First-principles data

PBE gives monoclinic ordered In0.5Sc0.25Al0.25N (P2/m, no. 10) a directionally averaged hole effective mass (harmonic mean) of 0.464 mₑ, a G_VRH of 106.3 GPa, a Young's modulus E in the Hill approximation of 268.0 GPa, a largest normal-mode wavenumber at the simulation cell's Brillouin-zone center of 617.4 cm-1, a Poisson's ratio (Hill) of 0.260 and a polycrystalline longitudinal sound velocity of 7.146 km s⁻¹.
PBEsol gives the neutral H interstitial in cubic Al3Rh (Pm-3m, no. 221) (32-atom cell) a density of states N(E) averaged over approximately E_F ± 0.4 eV of 0.328 states/eV per atom.
PBE predicts that a 2D sheet of tantalum(IV) sulfide has a work function Φ of 5.1 eV.
HSE06@PBE gives a (010)-oriented surface of monoclinic ordered Hf0.5Zr0.5O2 (Pc, no. 7) (5.0 Å film) a calculated energy band gap of 5.2 eV.